ZrNiSi2 (space group Pmn21), (100) surface, 7.7 Å film; PBEsol; surface energy: 1.59 J m⁻²
CdHgZn3S5 (space group R3m, rhombohedral); PET-OMat-S (machine-learned potential); B_0: 59 GPa